DFT results

Task: estimate the DD-RSH-CAM result for a Ca_Mg center in ordered Mg₀.₂₅Zn₀.₇₅Se (P-43m, cubic) (ordered alloy).
Answer: nearest-neighbor Ca-Se distance (charge state 0) 2.73 Å and off-center distance of the Ca dopant, charge state 0 0.01 Å